PBEsol+DMFT run on Mn4AuC2As in P-6m2, no. 187, (11-20)-oriented surface, 5.9 Å thick film finished: largest lasting magnetic moment of any d shell in the paramagnetic regime = 3.515 μB, max. d-shell μ_inst = 3.687 μB
PBEsol+DMFT run on W3VS7Se in P3m1, no. 156, neutral vacancy on the S sublattice (site 6 of 7), 36 atoms per supercell finished: largest lasting magnetic moment of any d shell in the paramagnetic regime = 0.490 μB, max. d-shell μ_inst = 1.818 μB
PBEsol+DMFT run on NiAlSn in F-43m, no. 216, neutral vacancy on the Ni sublattice, 24 atoms per supercell finished: largest lasting magnetic moment of any d shell in the paramagnetic regime = 0.029 μB, max. d-shell μ_inst = 0.943 μB
PBEsol+DMFT run on RuCo2Ni2 in C2/m, no. 12 finished: largest lasting magnetic moment of any d shell in the paramagnetic regime = 0.711 μB, max. d-shell μ_inst = 1.607 μB, ratio of the quasiparticle effective mass to the band mass = 1.935
PBEsol+DMFT run on La2Cu2O5 in C2/m, no. 12 (remark: doubtful: the run may have ended in a false, metastable or unconverged electronic or spin state) finished: largest lasting magnetic moment of any d shell in the paramagnetic regime = 0.440 μB, max. d-shell μ_inst = 0.846 μB, ratio of the quasiparticle effective mass to the band mass = 3.736
PBEsol+DMFT run on NbPtS3Te in Pm finished: largest lasting magnetic moment of any d shell in the paramagnetic regime = 0.142 μB, max. d-shell μ_inst = 1.692 μB, ratio of the quasiparticle effective mass to the band mass = 1.064
PBEsol+DMFT run on VSiTe in P4/nmm, no. 129, two-dimensional crystal, 1 layer thick finished: largest lasting magnetic moment of any d shell in the paramagnetic regime = 0.299 μB, max. d-shell μ_inst = 1.896 μB, ratio of the quasiparticle effective mass to the band mass = 1.313
PBEsol+DMFT run on MnS2 (manganese disulfide) in P63mc, no. 186, two-dimensional crystal, 1 layer thick finished: largest lasting magnetic moment of any d shell in the paramagnetic regime = 2.794 μB, max. d-shell μ_inst = 3.089 μB
PBEsol+DMFT run on VOF in P41212, (100) surface, 9.2 Å film finished: largest lasting magnetic moment of any d shell in the paramagnetic regime = 2.000 μB, max. d-shell μ_inst = 2.176 μB
PBEsol+DMFT run on NbV2Ga2 in C2/m, no. 12 finished: largest lasting magnetic moment of any d shell in the paramagnetic regime = 0.213 μB, max. d-shell μ_inst = 1.905 μB, ratio of the quasiparticle effective mass to the band mass = 1.264
PBEsol+DMFT run on CoCu2Al2 in I4mm finished: largest lasting magnetic moment of any d shell in the paramagnetic regime = 0.311 μB, max. d-shell μ_inst = 1.384 μB
PBEsol+DMFT run on WTi2IrO8 in Cmm2, no. 35, F substitutional on O (site 2 of 4), 12.5% F doping finished: largest lasting magnetic moment of any d shell in the paramagnetic regime = 0.075 μB, max. d-shell μ_inst = 1.203 μB
PBEsol+DMFT run on RhCo4Ga5 in P4/mmm, no. 123 finished: largest lasting magnetic moment of any d shell in the paramagnetic regime = 0.249 μB, max. d-shell μ_inst = 1.386 μB
PBEsol+DMFT run on β-cobalt sulfate, neutral vacancy on the O sublattice (1-fold site), 48 atoms per supercell (remark: not the ground state) finished: largest lasting magnetic moment of any d shell in the paramagnetic regime = 2.890 μB, max. d-shell μ_inst = 2.912 μB
PBEsol+DMFT run on ScMnSi in Pnma, no. 62 finished: largest lasting magnetic moment of any d shell in the paramagnetic regime = 2.787 μB, max. d-shell μ_inst = 3.155 μB
PBEsol+DMFT run on PdTl2 in I4/mcm, no. 140, (101)-oriented surface, 6.5 Å thick film finished: largest lasting magnetic moment of any d shell in the paramagnetic regime = 0.012 μB, max. d-shell μ_inst = 0.653 μB, ratio of the quasiparticle effective mass to the band mass = 1.006